DFT results

SnGe [P3m1], Sb substituting for Sn (next to 4 Sn), 1 in 12
functional: GGA-PBEsol
D(E) averaged from about 0.4 eV below to about 0.4 eV above E_F: 0.173 states/eV per atom

orthorhombic SrSiN2 [#64]
functional: GGA-PBEsol
E_f: -1.33 eV atom⁻¹

hexagonal LaLuRh6B4 [#191]
functional: SevenNet-0 (machine-learned potential)
θ_D from elastic constants: 360.2 K

tetragonal SrCaTi2O6 [#121]
functional: r2SCAN meta-GGA
lattice parameter along the a axis: 5.443 Å
lattice parameter c: 7.842 Å